{"compound": "monoclinic Li4TeO4", "space_group": "Cm", "method": "r²SCAN", "total magnetic moment per atom [Bohr magnetons per atom]": 0.00}
{"compound": "tetragonal SrRu2C2", "space_group": "I4/mmm", "method": "PBE", "total magnetic moment per atom [Bohr magnetons per atom]": 0.00}
{"compound": "hexagonal Li2AgAs", "space_group": "P63mc", "method": "r²SCAN", "total magnetic moment per atom [Bohr magnetons per atom]": 0.00}
{"compound": "WMn3B4", "space_group": "Cm", "method": "PBE", "total magnetic moment per atom [Bohr magnetons per atom]": 0.00}
{"compound": "Zn3MnO4", "space_group": "Pmc21", "method": "r2SCAN+U+rVV10", "total magnetic moment per atom [Bohr magnetons per atom]": 0.00}
{"compound": "Li2UF8", "space_group": "I4/m", "method": "r2SCAN+rVV10", "total magnetic moment per atom [Bohr magnetons per atom]": 0.00}
{"compound": "tetragonal GdCo2S", "space_group": "P4mm", "method": "r²SCAN", "total magnetic moment per atom [Bohr magnetons per atom]": 1.10}
{"compound": "cubic MgAgSb", "space_group": "F-43m", "method": "r2SCAN+rVV10", "total magnetic moment per atom [Bohr magnetons per atom]": 0.00}
{"compound": "orthorhombic K2SiN2", "space_group": "Ibam", "method": "r²SCAN", "total magnetic moment per atom [Bohr magnetons per atom]": 0.00}
{"compound": "tetragonal BaLa2CoS5", "space_group": "I4/mcm", "method": "PBE", "total magnetic moment per atom [Bohr magnetons per atom]": 0.00}
{"compound": "trigonal CdSnTeO6", "space_group": "P312", "method": "r2SCAN+rVV10", "total magnetic moment per atom [Bohr magnetons per atom]": 0.00}
{"compound": "cubic Co2TiSi", "space_group": "Fm-3m", "method": "r²SCAN", "total magnetic moment per atom [Bohr magnetons per atom]": 0.50, "measured": "saturation moment per atom 0.49 μB (L2_1)"}
{"compound": "hexagonal Rb2O", "space_group": "P-6", "method": "r²SCAN", "total magnetic moment per atom [Bohr magnetons per atom]": 0.00}
{"compound": "Ce2Co5P3", "space_group": "P-4m2", "method": "r²SCAN", "remark": "the magnetic order is undecided", "total magnetic moment per atom [Bohr magnetons per atom]": 0.16}
{"compound": "tetragonal LiAg2VO4", "space_group": "P-42c", "method": "r2SCAN+rVV10", "total magnetic moment per atom [Bohr magnetons per atom]": 0.00}
{"compound": "monoclinic Li2Mn4Au3", "space_group": "C2", "method": "r²SCAN", "total magnetic moment per atom [Bohr magnetons per atom]": 0.00}
{"compound": "orthorhombic IrO2F2", "space_group": "Fdd2", "method": "r²SCAN", "remark": "the magnetic order is undecided", "total magnetic moment per atom [Bohr magnetons per atom]": 0.00}
{"compound": "Ni2CuAl", "space_group": "Fm-3m", "method": "r²SCAN", "total magnetic moment per atom [Bohr magnetons per atom]": 0.08}
{"compound": "LaHf4Zn8", "space_group": "P4/mmm", "method": "r²SCAN", "total magnetic moment per atom [Bohr magnetons per atom]": 0.00}
{"compound": "triclinic CuTiF6", "space_group": "P-1", "method": "r²SCAN", "total magnetic moment per atom [Bohr magnetons per atom]": 0.00}
{"compound": "Ba3FeIrO7", "space_group": "I4mm", "method": "r2SCAN+U", "total magnetic moment per atom [Bohr magnetons per atom]": 0.00}
{"compound": "hexagonal BaIr2In9", "space_group": "P6/mmm", "method": "r²SCAN", "total magnetic moment per atom [Bohr magnetons per atom]": 0.00}
{"compound": "tetragonal CaMgCu2As2", "space_group": "P4/nmm", "method": "HSE06", "total magnetic moment per atom [Bohr magnetons per atom]": 0.00}
{"compound": "monoclinic CuFe2O2F4", "space_group": "P21/c", "method": "r2SCAN+rVV10", "total magnetic moment per atom [Bohr magnetons per atom]": 0.00}